r2SCAN predicts that orthorhombic CaHfO3 (#62) has a DOS effective mass of electrons mde of 0.92 m_e, a hole density-of-states effective mass of 2.19 m_e, a smallest splitting between the lowest and next conduction bands near the conduction band minimum of 0.10 eV, an effective electron mass mn* in the direction of lowest mass of 0.71 m_e, a maximum directional electron effective mass of 1.31 m_e and an absolute CBM offset between spin channels of 0.00 eV.
HSE06+D3 predicts that orthorhombic SbAsS3 (#62) has a calculated band gap Eg of 1.27 eV. As measured, SbAsS3 (amorphous) has an optical gap of 1.93 eV (film, 298 K, indirect allowed Tauc fit, as-prepared, optical transmission).
AMSET without the carriers' screening of phonons (r²SCAN's bands fitted to HSE06's, with spin-orbit coupling) predicts that GaAl3As4 (P-43m) has a relative contribution of polar optical phonons to electron scattering in the pure crystal at 600 K of 96 %, a ratio of the maximum n-type power factor along the best axis to the worst-axis power factor at the same carrier concentration (AMSET, 600 K) of 1.0, an AMSET-calculated best-axis power factor (PF) at 600 K, maximized over electron concentration of 32.5 μW/(cm K²), an electrical conductivity σ calculated with AMSET for 10¹⁹ cm⁻³ electron doping at 600 K of 244 S/cm and an electron mobility at n = 10¹⁹ cm⁻³ and 600 K (AMSET) of 152 cm² V⁻¹ s⁻¹.
r²SCAN+D4 gives rhombohedral La4Rh2Br3 (#166) (temperature: 300) (remark: without scattering by electrons; metallic, and in good metals electrons carry most of the heat; the lattice part leaves out scattering by electrons, so may be too high) a r2SCAN-BTE orientationally averaged lattice thermal conductivity at 300 K in the isotopically pure limit of 1.66 W/mK.
r2SCAN gives the (110) face of cubic Pt (#225) a surface energy of 1.90 J/m². As measured, Pt (Fm-3m) has a mean surface energy of 2.28 J/m² (polycrystal).
HSE06 predicts that cubic CdPo (#216) has a magnetic moment per atom of 0.00 μB per atom.
derived from AMSET without the carriers' screening of phonons (r²SCAN's bands fitted to HSE06's, with spin-orbit coupling), and from the phonons' Boltzmann equation (r²SCAN) gives MgBeSi2As4 (I-4) a p-type zT_max at 900 K with κ_lat extrapolated from 300 K of 0.332.
r²SCAN+rVV10 gives the (151) face of orthorhombic LaAg2Sb2 (#63) a work function Φ of 4.19 eV.
r2SCAN gives LiCa2Al3 (R-3m) a cell volume per atom of 21.8 Å^3/atom.
r2SCAN gives the (100) face of rocksalt ThSe a work function Φ of 2.38 eV.
DD-r²SCANH with spin-orbit coupling gives monoclinic Sr7W4O19 (#12) a calculated band gap Eg of 5.10 eV.
r²SCAN+U predicts that rhombohedral FeSb3(PO4)6 (#146) has a cell volume per atom of 13.1 Å^3/atom.
Boltzmann equation in r²SCAN+rVV10 predicts that rhombohedral GaAlSb2 (#160) has an off-diagonal share of the lattice thermal conductivity at 300 K from r2SCAN Boltzmann transport of 0.13 %, a ratio of κL in the most conductive direction to that in the least conductive at 300 K (Boltzmann transport, r²SCAN) of 1.08, a 300 K lattice thermal conductivity (LTC) in the lowest-κ direction from r2SCAN Boltzmann transport calculations of 38.12 W/mK, a mean relative spectral width of the phonon modes at 300 K from Boltzmann transport theory at the r²SCAN level of 0.39 % and a r²SCAN+rVV10 κl,avg at T = 300 K of 40.16 W/mK.
r2SCAN predicts that YHfZr2N4 (R3m) has an enthalpy of formation of -1.96 eV atom⁻¹.
r²SCAN+rVV10 gives the (201) face of orthorhombic NaSn3Se4 (#65) a work function Φ of 4.43 eV.
PBEsol predicts that orthorhombic Cr2B (#70) has a crystallographic density Dx of 6.96 g/cm3, an E_compound − E_competing phases of -7 meV atom⁻¹ and a density of states at the Fermi level of 0.93 per eV per atom. In the lab, it shows a density of 6.53 g/cm³ (orthorhombic, calculated from lattice constants).